Computed values

According to transition-state theory on RPBE//r²SCAN+rVV10, the reaction SiH3CH3(g) → SiH2CH3* + H* (dissociative adsorption) at the two atoms of one dimer (bare Si and bare Si) on clean Si(001)-(2×1) with a subsurface As atom under the reaction site (2.36 nm² cell) (remark: r2SCAN+rVV10 missed its lab check on barriers; its electronic state is in doubt) has a log10 of the rate of crossing the barrier in s⁻¹ (from the gas at 1 Torr, per free site, 400 °C) of -1.8, a log10 of the rate of crossing the barrier in s⁻¹ (from the gas at 1 Torr, per free site, 600 °C) of -1.0, a log10 of the rate of crossing the barrier in s⁻¹ (from the gas at 1 Torr, per free site, 800 °C) of -0.4 and a log10 of the rate of crossing the barrier in s⁻¹ (from the gas at 1 Torr, per free site, 1000 °C) of 0.0. At the DFT (r2SCAN) level, a Hf substitutional on Ga in zinc-blende gallium arsenide (space group F-43m, cubic) (net spin 0 μB at charge +1 and 1 μB at charge 0) (remark: one charge would lose its carrier to a band; such barriers missed their lab check, and real ones can be far lower) shows a classical capture barrier from the configuration-coordinate curves (electron capture at charge +1) of 0.14 eV and a Marcus capture barrier (electron capture at charge +1) of 0.14 eV. At the ωB97M-V//PBE0-D3(BJ) level, the gas-phase reaction Ru(tBu-amd)2(CO)2 → Ru(tBu-amd)2(CO) + CO (tBu-amd: N,N'-di-tert-butylacetamidinato) (remark: this method missed its lab check) shows a bond dissociation enthalpy at 298 K of 166.6 kJ/mol, a Gibbs energy of reaction at 298 K and 1 bar of 113 kJ/mol, a Gibbs energy of reaction at 500 K and 1 bar of 77 kJ/mol and a Gibbs energy of reaction at 700 K and 1 bar of 42 kJ/mol. According to RPBE//r²SCAN+rVV10, the reaction C2H4(g) → C2H4* (addition to dangling bonds; one C atom bonds to each site) at the two atoms of one dimer (bare Si and bare Si) on otherwise passivated Si(001)-(2×1):Cl surface (2.36 nm² cell) (remark: not checked against measurements) has an adsorption energy before reaction (negative if bound) of -0.23 eV and a reaction energy (from the separated reactants to the product) of -1.80 eV. At the HSE06 on r²SCAN geometries level, the coherent twin on (111) whose composition plane is an anion layer in scandium nitride (space group Fm-3m, cubic) (remark: not checked against measurements) shows a fault energy of 1334 mJ/m². At the ωB97M-V//ωB97X-D3(BJ) level, gaseous AuF3 (name: gold trifluoride) (remark: not checked against measurements) shows a vertical ionization energy of 12.91 eV, an adiabatic ionization energy of 12.72 eV, a vertical electron affinity of 4.01 eV, an adiabatic electron affinity of 4.49 eV and an anion vertical detachment energy of 5.07 eV. At the r²SCAN+rVV10 level, one Sn atom on unsupported monolayer h-BN with a hole formed by removing one N and its three neighbours, its 6 rim atoms replaced with O (at the transition state for passing through) shows a deformation energy of the sheet of 0.20 eV. According to RPBE on rescaled r²SCAN geometries, a freestanding 1.13 nm thick membrane with (110) surface orientation, made of cobalt disilicide (space group Fm-3m, cubic) (6 atomic layers) (remark: this method missed its lab check on elements' work functions) has a work function of 4.75 eV. At the DFT-PBEsol level, randomly placed Al atoms on Ti sites in Ti (space group P63/mmc) (12.0 per 100 lattice sites) shows a density of 4.56 g/cm³ and a volume change from the perfect crystal with as many sites (uncertain by 0.5 points or more) of -1.2 %. According to r²SCAN+rVV10, a surface O atom (bonded to Si, and to Al of the adsorbate; 0.3 Å below the adsorbate-free surface's top heavy atom) beside the adsorbed product of the step O-AlMe(OiPr)* + O3 → O-Al(OiPr)(CH2-OOOH)* (earlier: AlMe2(OiPr) monomer binds at O-H and loses Me as CH4) on silanol-terminated SiO2 (α-cristobalite, (101) face) with 4.9 single ≡Si–OH sites per nm² (coverage 0.61 per nm²) (remark: the product may have lower forms) has a bond length O-Si of 1.59 Å and a bond length O-Al (to the adsorbate) of 1.72 Å. At the DFT (r2SCAN) level, an O atom (bonded to 3 In and 1 Zn; 3.45 Å from the defect) at interstitial H (charge -1; as a hydroxyl; nearest metals Ga at 2.6 Å, In at 2.7 Å, In at 2.7 Å, In at 2.9 Å and Zn at 3.0 Å) in amorphous InGaZnO4 with a low mass density of 5.24 g cm⁻³ (remark: such values missed their lab check; a learned potential made the glass; metals trap two of the electrons, and in HSE06 such forms are almost never as stable as charge +1; includes a lasting rearrangement of the glass) shows a quadrupole coupling C_Q of ¹⁷O of -3.06 MHz and a field-gradient asymmetry η of 0.78. According to transition-state theory on r²SCAN+rVV10, the reaction Ru(dmbd)(CO)3 → Ru(dmbd)(CO)2* + CO (Ru(dmbd)(CO)3 = tricarbonyl(2,3-dimethylbutadiene)ruthenium) at a full inhibitor layer of acetic acid (bound by AcOH + NH2* → C2H3O2* + NH3; 4.3 per nm²) on amorphous Si3N4 with surface densities of 4.3 NH2 and 4.3 NH per nm² (1.16 nm² cell, gas at 10 Pa) (remark: not checked against measurements; a spectator ligand has slipped on or left its metal; its edge-sharing tetrahedra may be unusually reactive; one patch of a glass that a learned potential made; the slab has a lower form; with estimated vibrations) has a log10 of the prefactor of the reaction from the adsorbed state in s⁻¹ (250 °C) of 14.2 and a log10 of the rate constant of the reaction from the adsorbed state in s⁻¹ (250 °C) of -11.9. At the DD-RSH-CAM level, a Ga substitutional on Ti in rhombohedral barium titanate (remark: a charge may not be stable; this method missed its lab check on levels) shows an emission width at 300 K (electron capture at charge 0) of 0.68 eV. At the DFT (r2SCAN) level, hafnium oxide (space group P21/c, monoclinic) (baddeleyite structure, axes a < b < c, β = 100°, in compression along [010], other stresses relaxed) (remark: past the first instability in r2SCAN) shows a shortest Hf-O distance (among the unstrained crystal's neighbours, at the highest stress) of 2 Å, a longest Hf-O distance (among the unstrained crystal's neighbours, at the highest stress) of 2.40 Å, a shortest O-O distance (among the unstrained crystal's neighbours, at the highest stress) of 2.43 Å and a longest O-O distance (among the unstrained crystal's neighbours, at the highest stress) of 2.64 Å. At the DFT (r2SCAN) level, an O atom (bonded to 1 In and 2 Zn; 2.15 Å from the defect) at an O vacancy (charge +2; the missing O was bonded to 2 In and 2 Zn; nearest metals In at 2.0 Å, Zn at 2.4 Å, In at 2.5 Å, Zn at 3.2 Å and Zn at 3.3 Å) in a-InGaZnO (In:Ga:Zn = 1:1:2) (remark: not checked against measurements; a learned potential made the glass; includes a lasting rearrangement of the glass; without the cell's charged background, about 0.2 eV higher per unit of positive charge; with the core hole its sign may differ) shows an initial-state O 1s binding-energy shift (relative to its element's mean in the defect-free film) of 0.38 eV and an initial-state O 1s binding-energy shift (relative to the same atom without the defect) of 0.59 eV. At the r²SCAN + T-matrix level, an As substitutional on Mg in magnesium oxide (space group Fm-3m, cubic) (charge +1) (remark: not checked against measurements; the defect's scattering is probably a little low; a weak resonance can come from the cell's size) shows a resonant phonon-scattering frequency of 4.3 THz.